Calculated properties

When Hf1 S8 Ti1 Zr2 (Pm) is calculated with HSE06+D3, the mean atomic volume is 22 A^3/atom.
We ran optPBE-vdW on a neutral In-site vacancy (site 2 of 2) in Ga5 In3 Sb8 (P-4m2) (32-atom cell, from the pure elements) (remark: doubtful: it includes the strain energy of another functional's geometry) and found that its formation enthalpy is 0.8 eV.
When a neutral Si-on-Sn antisite defect in Ba1 Pd1 Si2 Sn1 (I4mm) (25-atom cell, from the pure elements) is calculated with SCAN (remark: doubtful: it includes the strain energy of another functional's geometry), the formation enthalpy is 0.2 eV.
We ran r2SCAN meta-GGA on a Nb dopant on a Cu site in stannite-type Cu2HgSiTe4 (1 in 8) and found that its lattice parameter along the a axis is 6.226 Å, its unit cell dimension c is 11.86 Å, its mean distance between the dopant and its 4 nearest neighbours is 2.697 Å and its change in average atomic volume is 2.557 %.